Calculated properties

Within MACE-MPA-0+D3(BJ) (machine-learned potential), a neutral missing oxygen atom (V_O) in tetragonal Cs1 Ir1 O4 Rb2 (space group I4̄m2, no. 119) (32-atom supercell, elemental reference states) is found to have a defect formation enthalpy ΔHf of 2.14 eV.
A neutral O vacancy (site 3 of 7) in Rb2Ti6O13 (space group C2/m) (42-atom cell, from the pure elements) was studied in r2SCAN, where its defect formation enthalpy ΔHf equals 5.97 eV.
A neutral Au vacancy (site 2 of 5) in Mg2Au9 (space group P-1) (33-atom cell, Mg-rich) was studied in r2SCAN, where its defect formation enthalpy ΔHf equals 0.25 eV.
A neutral Se-on-Mo antisite in W2MoSe2Te4 (space group P-6m2) (36-atom cell, from the pure elements) was studied in HSE06 (remark: doubtful: it includes the strain energy of another functional's geometry), where its defect formation enthalpy ΔHf equals 4.61 eV.
The neutral oxygen self-interstitial (Oᵢ) in rhombohedral Al1 Lu2 O6 Sc1 (space group R3, no. 146) (40-atom supercell, elemental reference states) was studied in MACE-MPA-0 (machine-learned potential), where its defect formation enthalpy ΔHf equals 0.57 eV.
Within AM05, a neutral missing oxygen atom (V_O) (site 1 of 2) in orthorhombic Cd1 O1 (space group Pmmn, no. 59) (supercell size: 24 atoms, chemical potential limit: Cd-rich) (remark: doubtful: it includes the strain energy of another functional's geometry) is found to have a defect formation enthalpy ΔHf of 0.47 eV.
Within r2SCAN, a neutral C vacancy in Ti4GeC2P (space group P-6m2) (32-atom cell, from the pure elements) is found to have a defect formation enthalpy ΔHf of 3.07 eV.
A neutral missing carbon atom (V_C) (site 2 of 2) in monoclinic Bi1 C4 Y8 (space group C2/m, no. 12) (26-atom supercell, elemental reference states) was studied in MACE-MPA-0 (machine-learned potential), where its defect formation enthalpy ΔHf equals 1.19 eV.
Within PET-MAD-S 1.6 (machine-learned potential), a neutral missing copper atom (V_Cu) (site 3 of 3) in monoclinic Cu9 Mg2 Sc1 (space group C2/m, no. 12) (36-atom supercell, elemental reference states) is found to have a defect formation enthalpy ΔHf of 1.25 eV.
A neutral gold-on-zirconium antisite (Au_Zr) in trigonal Al3 Au1 Pt2 Zr3 (space group P31m, no. 157) (54-atom supercell, elemental reference states) was studied in r2SCAN+SOC (remark: doubtful: it includes the strain energy of another functional's geometry), where its defect formation enthalpy ΔHf equals 1.83 eV.
A neutral Nb-on-Mg antisite in MgNb2Ir3 (space group P4/mmm) (24-atom cell, from the pure elements) was studied in PBEsol, where its defect formation enthalpy ΔHf equals -0.38 eV.
A neutral gold-on-zinc antisite (Au_Zn) in orthorhombic Au3 Ba4 Zn1 (space group Pmm2, no. 25) (32-atom supercell, elemental reference states) was studied in PBEsol, where its defect formation enthalpy ΔHf equals -1.02 eV.